Relaxed structures from a DFT study of these cases:
- a layer of atomic O on the Cu(111) surface; 9.9 O atoms/nm²
- subsurface interstitial O under the Cu(111) surface
- inward diffusion of O at the Cu(111) surface
- outward diffusion of O at the Cu(111) surface
- the transition state for diffusion of O into the Cu(111) surface

They can include metastable forms, forms that only their symmetry keeps from distorting, and reference structures, such as a clean host or a free molecule. Many lattices were held, and may come from another functional. Learned potentials proposed many of the starting structures, and made any amorphous part.

A slab (54 Cu and 5 O atoms), relaxed in rev-vdW-DF2 with the first 18 atoms held:
59
Lattice="7.6515 0 0 -3.8258 6.6264 0 0 0 23.9" pbc="T T F"
Cu 0 0 5.5
Cu 2.55 0 5.5
Cu 5.101 0 5.5
Cu -1.275 2.209 5.5
Cu 1.275 2.209 5.5
Cu 3.826 2.209 5.5
Cu -2.55 4.418 5.5
Cu 0 4.418 5.5
Cu 2.55 4.418 5.5
Cu 0 1.472 7.583
Cu 2.551 1.472 7.583
Cu 5.101 1.472 7.583
Cu -1.275 3.681 7.583
Cu 1.275 3.681 7.583
Cu 3.826 3.681 7.583
Cu -2.551 5.89 7.583
Cu 0 5.89 7.583
Cu 2.55 5.89 7.583
Cu 1.27 0.739 9.661
Cu 3.827 0.74 9.656
Cu 6.381 0.737 9.664
Cu -0.003 2.945 9.663
Cu 2.551 2.943 9.663
Cu 5.107 2.949 9.67
Cu 1.276 5.148 9.66
Cu -1.281 5.162 9.665
Cu 3.832 5.151 9.678
Cu 2.542 0.054 11.711
Cu 1.264 2.221 11.737
Cu 0.022 4.426 11.709
Cu 1.276 6.622 11.731
Cu 3.839 2.224 11.751
Cu 6.38 2.191 11.75
Cu 2.557 4.417 11.772
Cu 5.067 4.417 11.758
Cu -3.819 6.615 11.777
O -1.288 4.458 13.375
Cu 0.039 1.429 13.821
Cu 5.101 1.449 13.798
Cu 2.528 1.495 13.79
Cu 1.264 3.661 13.822
Cu 0.001 5.928 13.831
Cu 2.544 5.884 13.878
Cu 3.815 3.656 13.953
Cu -2.56 5.939 13.996
Cu -1.202 3.261 14.898
Cu 3.808 0.713 15.779
Cu 6.333 0.876 15.867
Cu 2.35 2.969 15.88
Cu 1.24 5.174 15.879
Cu 3.694 5.254 15.966
Cu -1.383 5.388 16.434
Cu 4.846 2.833 16.72
O 3.245 1.778 17.235
Cu -0.16 2.889 17.175
Cu 1.545 1.051 17.27
O 4.785 4.617 17.313
O 0.175 4.674 17.317
O -0.282 1.058 17.425

A slab (54 Cu and 5 O atoms), relaxed in rev-vdW-DF2 with the first 18 atoms held:
59
Lattice="7.6515 0 0 -3.8258 6.6264 0 0 0 23.9" pbc="T T F"
Cu 0 0 5.5
Cu 2.55 0 5.5
Cu 5.101 0 5.5
Cu -1.275 2.209 5.5
Cu 1.275 2.209 5.5
Cu 3.826 2.209 5.5
Cu -2.55 4.418 5.5
Cu 0 4.418 5.5
Cu 2.55 4.418 5.5
Cu 0 1.472 7.583
Cu 2.551 1.472 7.583
Cu 5.101 1.472 7.583
Cu -1.275 3.681 7.583
Cu 1.275 3.681 7.583
Cu 3.826 3.681 7.583
Cu -2.551 5.89 7.583
Cu 0 5.89 7.583
Cu 2.55 5.89 7.583
Cu 1.278 0.74 9.676
Cu 3.833 0.734 9.656
Cu 6.387 0.731 9.688
Cu -0.006 2.946 9.657
Cu 5.097 2.941 9.654
Cu 2.548 2.952 9.658
Cu -1.284 5.156 9.654
Cu 1.27 5.156 9.663
Cu 3.823 5.163 9.671
Cu 1.257 2.238 11.733
Cu 3.801 2.196 11.737
Cu 6.358 2.209 11.746
Cu -0.025 4.421 11.731
Cu 2.541 4.441 11.737
Cu 5.085 4.411 11.724
Cu -1.252 6.609 11.725
Cu 0.029 0.005 11.783
Cu 1.291 6.624 11.766
Cu 2.434 1.414 13.815
Cu 5.008 1.469 13.849
Cu -1.347 3.73 13.788
Cu 1.261 3.741 13.809
Cu 3.749 3.658 13.77
Cu 0.008 5.886 13.816
O -3.051 6.549 13.812
Cu 2.62 5.898 13.947
Cu -0.106 1.659 13.95
Cu -2.207 5.601 15.271
Cu 4.964 3.032 15.791
Cu 3.633 0.629 15.889
Cu 6.169 0.904 15.917
Cu -0.09 3.134 15.913
Cu 2.455 3.053 15.868
Cu 1.28 5.285 15.879
O 2.58 1.59 17.073
Cu 0.866 1.089 17.196
O 0.263 4.538 17.263
Cu 3.542 5.423 17.292
O 4.399 3.841 17.445
Cu -1.536 4.505 17.405
O 6.834 0.515 17.608

A slab (54 Cu and 5 O atoms), relaxed in rev-vdW-DF2 with the first 18 atoms held:
59
Lattice="7.6515 0 0 -3.8258 6.6264 0 0 0 23.9" pbc="T T F"
Cu 0 0 5.5
Cu 2.55 0 5.5
Cu 5.101 0 5.5
Cu -1.275 2.209 5.5
Cu 1.275 2.209 5.5
Cu 3.826 2.209 5.5
Cu -2.55 4.418 5.5
Cu 0 4.418 5.5
Cu 2.55 4.418 5.5
Cu 0 1.472 7.583
Cu 2.551 1.472 7.583
Cu 5.101 1.472 7.583
Cu -1.275 3.681 7.583
Cu 1.275 3.681 7.583
Cu 3.826 3.681 7.583
Cu -2.551 5.89 7.583
Cu 0 5.89 7.583
Cu 2.55 5.89 7.583
Cu 1.28 0.735 9.674
Cu 3.812 0.729 9.693
Cu 6.368 0.74 9.658
Cu 0.002 2.947 9.656
Cu 2.553 2.943 9.658
Cu 5.101 2.935 9.658
Cu -1.274 5.157 9.675
Cu 1.274 5.157 9.658
Cu 3.831 5.156 9.652
Cu -1.265 2.216 11.741
Cu 1.288 2.215 11.74
Cu 0.012 4.424 11.742
Cu 2.565 4.426 11.709
Cu 5.094 4.408 11.725
Cu 3.816 6.626 11.722
Cu 5.098 0.007 11.761
Cu 3.83 2.202 11.763
Cu -1.304 6.608 11.789
Cu 0.037 1.481 13.798
Cu -1.253 3.714 13.803
Cu 1.335 3.709 13.792
Cu 3.852 3.707 13.793
Cu 2.597 5.898 13.786
Cu 5.148 1.497 13.883
Cu 2.611 1.553 13.933
Cu 0.118 5.893 13.937
O -1.783 6.313 13.883
Cu -2.985 5.636 15.197
Cu 6.457 0.786 15.845
Cu 0.086 2.99 15.795
Cu 5.184 2.979 15.849
Cu 2.66 3.084 15.888
Cu 1.484 5.164 15.885
Cu 3.874 0.75 16.182
Cu 0.955 1.01 17.241
O 2.583 1.756 17.185
Cu -1.188 4.722 17.242
O 0.279 5.748 17.174
Cu 3.843 5.155 17.418
O 6.99 0.223 17.573
O 4.972 3.721 17.578

A slab (54 Cu and 5 O atoms), relaxed in rev-vdW-DF2 with the first 18 atoms held:
59
Lattice="7.6515 0 0 -3.8258 6.6264 0 0 0 23.9" pbc="T T F"
Cu 0 0 5.5
Cu 2.55 0 5.5
Cu 5.101 0 5.5
Cu -1.275 2.209 5.5
Cu 1.275 2.209 5.5
Cu 3.826 2.209 5.5
Cu -2.55 4.418 5.5
Cu 0 4.418 5.5
Cu 2.55 4.418 5.5
Cu 0 1.472 7.583
Cu 2.551 1.472 7.583
Cu 5.101 1.472 7.583
Cu -1.275 3.681 7.583
Cu 1.275 3.681 7.583
Cu 3.826 3.681 7.583
Cu -2.551 5.89 7.583
Cu 0 5.89 7.583
Cu 2.55 5.89 7.583
Cu 1.273 0.734 9.671
Cu 3.823 0.737 9.671
Cu 6.379 0.739 9.673
Cu -0.001 2.94 9.66
Cu 2.551 2.942 9.667
Cu 5.106 2.948 9.668
Cu -1.28 5.154 9.659
Cu 1.276 5.159 9.65
Cu 3.827 5.163 9.67
Cu 5.104 0.005 11.749
Cu 1.272 2.199 11.744
Cu 0.004 4.418 11.714
Cu 2.552 4.425 11.729
Cu -1.288 6.61 11.745
Cu 0.001 0.011 11.803
Cu -1.276 2.211 11.761
Cu 3.843 2.211 11.755
Cu 5.084 4.437 11.765
Cu 2.548 1.447 13.788
Cu 1.291 3.661 13.779
Cu -1.299 3.778 13.778
Cu -0.007 5.861 13.788
Cu 2.545 5.861 13.847
Cu 0.048 1.486 13.89
Cu 5.103 1.451 13.866
Cu 3.794 3.651 13.856
Cu -2.557 5.924 13.955
O -1.213 2.468 15.209
Cu 3.766 0.526 15.776
Cu 2.346 2.823 15.862
Cu 1.274 5.046 15.862
Cu 3.715 5.034 15.923
Cu 6.397 0.505 15.959
Cu -1.344 5.147 16.097
Cu 4.878 2.541 16.485
O 4.923 4.34 17.1
O 3.313 1.665 17.227
Cu -0.021 2.719 17.228
O 0.126 4.524 17.201
Cu 1.631 0.875 17.264
O -0.182 0.886 17.482

A slab (54 Cu and 5 O atoms), relaxed in rev-vdW-DF2 with the first 18 atoms held:
59
Lattice="7.6515 0 0 -3.8258 6.6264 0 0 0 23.9" pbc="T T F"
Cu 0 0 5.5
Cu 2.55 0 5.5
Cu 5.101 0 5.5
Cu -1.275 2.209 5.5
Cu 1.275 2.209 5.5
Cu 3.826 2.209 5.5
Cu -2.55 4.418 5.5
Cu 0 4.418 5.5
Cu 2.55 4.418 5.5
Cu 0 1.472 7.583
Cu 2.551 1.472 7.583
Cu 5.101 1.472 7.583
Cu -1.275 3.681 7.583
Cu 1.275 3.681 7.583
Cu 3.826 3.681 7.583
Cu -2.551 5.89 7.583
Cu 0 5.89 7.583
Cu 2.55 5.89 7.583
Cu 1.278 0.735 9.68
Cu 3.822 0.733 9.662
Cu 6.377 0.737 9.671
Cu 0 2.942 9.673
Cu 2.548 2.944 9.659
Cu 5.101 2.944 9.655
Cu 1.274 5.149 9.657
Cu -1.271 5.158 9.671
Cu 3.827 5.155 9.662
Cu 3.829 2.193 11.73
Cu -2.532 4.425 11.734
Cu 2.549 4.419 11.719
Cu 1.263 6.619 11.739
Cu 0.005 0.004 11.762
Cu 1.271 2.207 11.763
Cu 6.366 2.212 11.755
Cu 0.003 4.418 11.764
Cu -1.271 6.623 11.784
Cu 3.91 3.642 13.722
Cu 5.082 1.426 13.841
Cu 1.243 3.651 13.815
Cu 2.545 5.962 13.782
Cu -0.003 1.484 13.871
Cu 2.524 1.462 13.863
Cu -1.267 3.689 13.863
Cu -2.546 5.914 13.9
Cu -0.045 5.878 13.915
O 2.696 4.441 15.041
Cu 5.068 2.828 15.834
Cu 3.68 0.677 15.943
Cu 6.33 0.776 15.896
Cu -0.023 2.912 15.941
Cu -1.464 5.169 16.118
Cu 1.223 5.261 16.09
Cu 2.587 2.95 16.185
O 4.792 4.174 17.066
O -0.01 4.396 17.143
O 2.684 1.517 17.315
Cu 3.671 5.539 17.328
Cu 0.925 1.125 17.413
O 6.844 0.581 17.696

A slab (54 Cu and 5 O atoms), relaxed in rev-vdW-DF2 with the first 18 atoms held:
59
Lattice="7.6515 0 0 -3.8258 6.6264 0 0 0 23.9" pbc="T T F"
Cu 0 0 5.5
Cu 2.55 0 5.5
Cu 5.101 0 5.5
Cu -1.275 2.209 5.5
Cu 1.275 2.209 5.5
Cu 3.826 2.209 5.5
Cu -2.55 4.418 5.5
Cu 0 4.418 5.5
Cu 2.55 4.418 5.5
Cu 0 1.472 7.583
Cu 2.551 1.472 7.583
Cu 5.101 1.472 7.583
Cu -1.275 3.681 7.583
Cu 1.275 3.681 7.583
Cu 3.826 3.681 7.583
Cu -2.551 5.89 7.583
Cu 0 5.89 7.583
Cu 2.55 5.89 7.583
Cu 3.825 0.743 9.649
Cu 1.273 0.735 9.652
Cu 6.38 0.744 9.681
Cu -0.006 2.936 9.665
Cu 2.546 2.945 9.669
Cu 5.109 2.946 9.683
Cu -1.282 5.147 9.663
Cu 1.277 5.151 9.654
Cu 3.83 5.153 9.676
Cu 5.105 0.012 11.712
Cu 1.258 2.196 11.731
Cu -0.016 4.392 11.724
Cu -1.281 6.622 11.709
Cu 0.003 0.003 11.763
Cu -1.284 2.231 11.816
Cu 3.828 2.228 11.752
Cu 2.555 4.424 11.752
Cu 5.102 4.409 11.821
Cu 2.531 1.484 13.75
Cu 0.079 5.865 13.678
Cu 1.272 3.632 13.78
Cu 2.548 5.897 13.823
Cu -2.621 5.956 13.836
Cu -0.008 1.508 13.884
Cu 5.059 1.516 13.857
Cu 3.779 3.699 13.966
Cu -1.295 3.637 14.085
O -1.225 5.408 15.092
Cu 3.712 0.42 15.771
Cu 6.226 0.739 15.82
Cu 1.362 5.004 15.819
Cu 2.331 2.754 15.876
Cu 3.774 5.334 16.001
Cu 4.844 2.728 16.18
Cu 0.014 2.455 17.015
O -0.153 0.567 17.206
O 3.307 1.605 17.185
Cu -1.26 4.587 17.199
Cu 1.688 0.722 17.301
O 0.538 4.215 17.295
O 4.619 4.277 17.28

A slab (54 Cu and 5 O atoms), relaxed in rev-vdW-DF2 with the first 18 atoms held:
59
Lattice="7.6515 0 0 -3.8258 6.6264 0 0 0 23.9" pbc="T T F"
Cu 0 0 5.5
Cu 2.55 0 5.5
Cu 5.101 0 5.5
Cu -1.275 2.209 5.5
Cu 1.275 2.209 5.5
Cu 3.826 2.209 5.5
Cu -2.55 4.418 5.5
Cu 0 4.418 5.5
Cu 2.55 4.418 5.5
Cu 0 1.472 7.583
Cu 2.551 1.472 7.583
Cu 5.101 1.472 7.583
Cu -1.275 3.681 7.583
Cu 1.275 3.681 7.583
Cu 3.826 3.681 7.583
Cu -2.551 5.89 7.583
Cu 0 5.89 7.583
Cu 2.55 5.89 7.583
Cu 1.272 0.734 9.672
Cu 3.822 0.735 9.653
Cu 6.383 0.74 9.661
Cu 0 2.943 9.66
Cu 2.548 2.944 9.66
Cu 5.108 2.95 9.67
Cu 1.274 5.147 9.657
Cu -1.281 5.151 9.672
Cu 3.833 5.154 9.677
Cu 2.542 0.001 11.741
Cu 1.272 2.208 11.74
Cu 3.831 2.214 11.741
Cu -0.016 4.404 11.74
Cu 2.558 4.412 11.746
Cu 1.285 6.623 11.718
Cu -1.266 2.217 11.76
Cu 5.1 4.407 11.809
Cu 3.816 6.622 11.783
Cu -0.019 5.865 13.736
Cu 2.529 1.484 13.792
Cu 5.142 1.482 13.781
Cu 1.245 3.677 13.787
Cu 0.026 1.49 13.863
Cu 3.814 3.677 13.913
Cu 2.54 5.837 13.859
Cu -2.547 5.899 13.871
Cu -1.278 3.677 13.96
Cu 3.901 0.658 15.684
Cu 6.362 0.656 15.806
Cu 2.308 2.993 15.88
Cu 1.093 5.096 15.881
Cu 5.023 2.763 15.987
Cu 3.834 5.175 15.996
O -0.515 5.96 16.938
O 3.319 1.888 17.062
O 0.036 0.214 17.171
Cu 1.919 0.611 17.214
Cu 0.138 2.062 17.182
Cu -0.956 4.184 17.237
O 4.895 4.183 17.206
O 0.853 3.734 17.293

A slab (54 Cu and 5 O atoms), relaxed in rev-vdW-DF2 with the first 18 atoms held:
59
Lattice="7.6515 0 0 -3.8258 6.6264 0 0 0 23.9" pbc="T T F"
Cu 0 0 5.5
Cu 2.55 0 5.5
Cu 5.101 0 5.5
Cu -1.275 2.209 5.5
Cu 1.275 2.209 5.5
Cu 3.826 2.209 5.5
Cu -2.55 4.418 5.5
Cu 0 4.418 5.5
Cu 2.55 4.418 5.5
Cu 0 1.472 7.583
Cu 2.551 1.472 7.583
Cu 5.101 1.472 7.583
Cu -1.275 3.681 7.583
Cu 1.275 3.681 7.583
Cu 3.826 3.681 7.583
Cu -2.551 5.89 7.583
Cu 0 5.89 7.583
Cu 2.55 5.89 7.583
Cu 1.29 0.732 9.64
Cu 6.359 0.751 9.647
Cu 2.561 2.933 9.644
Cu 1.255 5.157 9.65
Cu 3.828 0.735 9.684
Cu -0.005 2.945 9.663
Cu 5.094 2.964 9.709
Cu 3.828 5.148 9.651
Cu -1.296 5.154 9.705
Cu 0.013 0.025 11.64
Cu 1.304 2.188 11.69
Cu 2.534 4.389 11.652
Cu 3.849 2.201 11.802
Cu 6.362 2.226 11.774
Cu -0.037 4.413 11.762
Cu 5.061 4.441 11.848
Cu -1.263 6.622 11.794
Cu 1.3 6.605 11.769
Cu 0.076 1.429 13.703
Cu 1.316 3.649 13.695
Cu 2.802 5.759 13.693
Cu 2.602 1.467 13.812
Cu 5.198 1.35 13.915
O 4.665 4.715 13.859
Cu 0.085 5.84 13.881
Cu -1.248 3.643 14.031
Cu 3.525 3.474 14.89
Cu -2.293 6.202 14.944
Cu 1.639 5.102 15.73
Cu 6.742 0.529 15.766
Cu 0.431 2.635 15.771
Cu 3.807 0.625 15.87
Cu 5.436 2.512 16.113
Cu -0.793 4.885 16.487
O 0.929 4.031 17.107
Cu 2.486 2.986 17.177
Cu 4.245 5.002 17.185
Cu 1.484 0.652 17.295
O -2.08 3.791 17.422
O 7.383 0.064 17.457
O 3.198 1.313 17.519

A slab (54 Cu and 5 O atoms), relaxed in rev-vdW-DF2 with the first 18 atoms held:
59
Lattice="7.6515 0 0 -3.8258 6.6264 0 0 0 23.9" pbc="T T F"
Cu 0 0 5.5
Cu 2.55 0 5.5
Cu 5.101 0 5.5
Cu -1.275 2.209 5.5
Cu 1.275 2.209 5.5
Cu 3.826 2.209 5.5
Cu -2.55 4.418 5.5
Cu 0 4.418 5.5
Cu 2.55 4.418 5.5
Cu 0 1.472 7.583
Cu 2.551 1.472 7.583
Cu 5.101 1.472 7.583
Cu -1.275 3.681 7.583
Cu 1.275 3.681 7.583
Cu 3.826 3.681 7.583
Cu -2.551 5.89 7.583
Cu 0 5.89 7.583
Cu 2.55 5.89 7.583
Cu 1.273 0.734 9.663
Cu 3.829 0.74 9.658
Cu 6.367 0.733 9.653
Cu -0.002 2.936 9.659
Cu 2.55 2.939 9.667
Cu 5.101 2.958 9.685
Cu 1.277 5.145 9.652
Cu 3.829 5.149 9.669
Cu -1.273 5.159 9.673
Cu 2.546 0.034 11.737
Cu 1.274 2.196 11.748
Cu 6.369 2.178 11.739
Cu 0.006 4.386 11.727
Cu 2.558 4.407 11.738
Cu 1.255 6.587 11.73
Cu 3.816 6.625 11.732
Cu 3.837 2.21 11.771
Cu -2.537 4.449 11.761
Cu 5.068 1.321 13.828
Cu 0.035 1.421 13.814
Cu 1.316 3.655 13.822
O -2.304 5.103 13.836
Cu -0.124 5.821 13.812
Cu 2.55 5.859 13.802
Cu 2.558 1.501 13.87
Cu -1.211 3.489 13.875
Cu 3.825 3.7 13.878
Cu -2.624 6.328 15.274
Cu 6.414 0.686 15.834
Cu 5.068 2.672 15.817
Cu 1.331 5.185 15.801
Cu 3.655 0.509 15.924
Cu 0.072 2.88 15.908
Cu 2.593 3.005 16.009
O 0.206 4.426 17.09
Cu -1.605 4.471 17.127
O 2.703 1.469 17.211
O 4.301 3.812 17.166
Cu 3.529 5.437 17.283
Cu 0.981 1.013 17.357
O 6.891 0.537 17.674

A slab (54 Cu and 5 O atoms), relaxed in rev-vdW-DF2 with the first 18 atoms held:
59
Lattice="7.6515 0 0 -3.8258 6.6264 0 0 0 23.9" pbc="T T F"
Cu 0 0 5.5
Cu 2.55 0 5.5
Cu 5.101 0 5.5
Cu -1.275 2.209 5.5
Cu 1.275 2.209 5.5
Cu 3.826 2.209 5.5
Cu -2.55 4.418 5.5
Cu 0 4.418 5.5
Cu 2.55 4.418 5.5
Cu 0 1.472 7.583
Cu 2.551 1.472 7.583
Cu 5.101 1.472 7.583
Cu -1.275 3.681 7.583
Cu 1.275 3.681 7.583
Cu 3.826 3.681 7.583
Cu -2.551 5.89 7.583
Cu 0 5.89 7.583
Cu 2.55 5.89 7.583
Cu 6.364 0.737 9.646
Cu 1.283 5.15 9.646
Cu 1.278 0.731 9.656
Cu 3.824 0.746 9.669
Cu -0.007 2.938 9.662
Cu 2.556 2.943 9.655
Cu 5.096 2.961 9.699
Cu 3.838 5.14 9.664
Cu -1.276 5.159 9.687
Cu 1.292 2.2 11.711
Cu 0.014 4.397 11.714
Cu 2.574 4.408 11.731
Cu 1.242 6.598 11.725
Cu 3.814 6.604 11.68
Cu 2.549 0.035 11.776
Cu 3.822 2.222 11.793
Cu 6.345 2.208 11.751
Cu -2.507 4.451 11.815
Cu 0.004 1.394 13.628
Cu 5.003 1.312 13.833
Cu 1.291 3.67 13.763
Cu 2.508 5.873 13.758
Cu 3.833 3.718 13.908
O -2.084 4.803 13.92
Cu -0.137 5.731 13.887
Cu 2.576 1.518 13.969
Cu -1.18 3.244 14.636
Cu -2.713 6.308 14.946
Cu 0.87 2.224 15.714
Cu 6.444 0.808 15.786
Cu 4.389 2.397 15.927
Cu 1.53 5.13 15.87
Cu 3.427 0.198 16.066
O 0.993 3.742 17.114
Cu -0.828 3.446 17.22
Cu 3.97 4.58 17.201
O 3.063 6.185 17.199
Cu 0.983 0.233 17.398
O 5.056 3.156 17.52
Cu 2.252 2.421 17.632
O 2.744 0.646 17.774
